Computed values

Within r²SCAN, monoclinic TlCuZn7Be7S16 (Cm, #8) is found to have a magnetic moment per atom of 0.00 μB/atom.

cubic Zr3SnO8 (zirconium tin oxide) (Ia-3, #206) was studied in GGA-PBEsol, where its magnetic moment per atom equals 0.00 μB/atom.

monoclinic CsLiBa2TiNb2O10 (C2/m, #12) was studied in r²SCAN, where its magnetic moment per atom equals 0.00 μB/atom.

Within r²SCAN, tetragonal ThMo2O8 (thorium molybdenum oxide) (P4/nnc, #126) is found to have a magnetic moment per atom of 0.00 μB/atom.

Sr2GaAl (R3m) was studied in r2SCAN+rVV10, where its magnetic moment per atom equals 0.00 μB/atom.

Within r2SCAN+rVV10, orthorhombic K2NaInSb2 (potassium sodium indium antimonide) (Ibam, #72) is found to have a magnetic moment per atom of 0.00 μB/atom.

Within r²SCAN, orthorhombic La2NiN (lanthanum nickel nitride) (Cmcm, #63) is found to have a magnetic moment per atom of 0.00 μB/atom.

Within r²SCAN, tetragonal SmNi2Si2 (samarium nickel silicide) (I4/mmm, #139) (remark: 4f moments left out) is found to have a magnetic moment per atom of 0.00 μB/atom.

Within r²SCAN, rhombohedral Gd2Te2Se (R-3m, #166) is found to have a magnetic moment per atom of 0.00 μB/atom.

orthorhombic NbRuSi2 (niobium ruthenium silicide) (Pbam, #55) was studied in r²SCAN, where its magnetic moment per atom equals 0.00 μB/atom.

Ti2TaMoC4 (I-4m2) was studied in r²SCAN, where its magnetic moment per atom equals 0.00 μB/atom.

tetragonal Ba-Mg-Cu compound BaMgCu (P4/nmm, #129) was studied in r²SCAN, where its magnetic moment per atom equals 0.00 μB/atom.

Within HSE06+D3, orthorhombic BiAuS2 (bismuth gold sulfide) (Pnma, #62) is found to have a magnetic moment per atom of 0.00 μB/atom.

trigonal ZnH(OH) (P3m1, #156) was studied in r2SCANh, where its magnetic moment per atom equals 0.00 μB/atom.

ZnFeCr4O8 (F222) was studied in r2SCAN+U (remark: the magnetic order is undecided), where its magnetic moment per atom equals 0.00 μB/atom.

orthorhombic Ho-Pt compound HoPt (Pnma, #62) was studied in r²SCAN (remark: 4f moments left out), where its magnetic moment per atom equals 0.00 μB/atom.

Within r2SCAN+rVV10, monoclinic K4BaY6S12 (potassium barium yttrium sulfide) (C2/m, #12) is found to have a magnetic moment per atom of 0.00 μB/atom.

Within r2SCAN+rVV10, monoclinic RbTaNb2O8 (rubidium tantalum niobium oxide) (P2/c, #13) is found to have a magnetic moment per atom of 0.00 μB/atom.

triclinic GdHf7O15F (P1, #1) was studied in r²SCAN (remark: the magnetic order is undecided), where its magnetic moment per atom equals 0.29 μB/atom.

cubic IrO3 (iridium oxide) (Im-3, #204) was studied in r²SCAN, where its magnetic moment per atom equals 0.41 μB/atom.

trigonal RaMg2Sb2 (radium magnesium antimonide) (P-3m1, #164) was studied in r²SCAN, where its magnetic moment per atom equals 0.00 μB/atom.

Hf4Tl2C3 (C2/m) was studied in r²SCAN, where its magnetic moment per atom equals 0.00 μB/atom.

CdSe (Fm-3m) was studied in r2SCAN+rVV10, where its magnetic moment per atom equals 0.00 μB/atom.

Within r²SCAN, AgSbO3 (Pnn2) is found to have a magnetic moment per atom of 0.00 μB/atom.

Within r2SCAN+rVV10, orthorhombic Cs-Pd-Au compound Cs2PdAu2 (Cmce, #64) is found to have a magnetic moment per atom of 0.00 μB/atom.

Within r2SCAN+rVV10, tetragonal Ba40NbGeBi14O16 (I4/mmm, #139) is found to have a magnetic moment per atom of 0.00 μB/atom.

Within r²SCAN, Cs3ZnF5 (I4/mcm) is found to have a magnetic moment per atom of 0.00 μB/atom.

Within r²SCAN, Na2PdPtCuAg (P-1) is found to have a magnetic moment per atom of 0.00 μB/atom.

Within r²SCAN, rhombohedral Sr4Ti3GeO12 (R-3m, #166) is found to have a magnetic moment per atom of 0.00 μB/atom.

Within r²SCAN, tetragonal AlTi6O3 (aluminum titanium oxide) (I4mm, #107) is found to have a magnetic moment per atom of 0.00 μB/atom.

CsNb5W4Si18N36 (P-6) was studied in GGA-PBEsol, where its magnetic moment per atom equals 0.00 μB/atom.

Within GGA-PBEsol, trigonal Hf10InGa3C6Sb (P3m1, #156) is found to have a magnetic moment per atom of 0.00 μB/atom.